First-principles data

Crystal & Space group & System & Functional & Theoretical band gap [eV] & observed \\
\hline
zinc-blende Si$_{0.5}$Ge$_{0.5}$ & F$\bar{4}$3m & under uniaxial strain of +2.4% in the [001] direction & PBEsol & 0.32 & Si0.5Ge0.5 (alloy, amorphous): optical gap = 1.45 eV (film, hydrogenated a-Si,Ge:H, about 50 at.% Ge, glow discharge, Tauc plot) \\
LaAuSn & P63mc & +2% biaxial strain in the (0001) plane & HSE06 & 0.00 & - \\
lithium persulfide & P$\bar{1}$ & - & HSE06 & 2.87 & - \\
KNaCd2BiAs & Imm2 & - & HSE06 & 0.19 & - \\
AlGeSi$_{6}$ & R3 & - & HSE06 & 0.00 & - \\
InGa2Al3As4Bi2 & Cm & - & HSE06 & 0.24 & - \\
ferroelectric lithium metatantalate & - & pressurized to 15 GPa & HSE06 & 5.76 & LiTaO3 (R3c) at ambient pressure: band gap = 4.6 eV \\
Ti3NbC4 & R-3m & - & r²SCAN & 0.00 & - \\
MgPt$_{2}$Ga & P4/mmm & - & OFR2 & 0.00 & - \\
Sc$_{2}$IrCu & Immm & - & HSE06 & 0.00 & - \\
thortveitite (Sc2Si2O7) & C2/m & at 12 GPa & DD-RSH-CAM & 8.89 & - \\
SiPtO4 & I41md & - & DD-r2SCANH & 3.45 & - \\
Ba$_{2}$Zn & Amm2 & fixed Ba$_{2}$Au cell & HISS & 0.00 & - \\
Zr$_{2}$PtPdAl$_{2}$ & P$\bar{6}$m2 & - & HSE06 & 0.00 & - \\
MoCdInF6 & P312 & - & GW (G₀W₀@r2SCAN) & 3.96 & - \\
B$_{4}$N$_{2}$PAs & P3m1 & pressurized to 12 GPa & HSE06 & 0.00 & - \\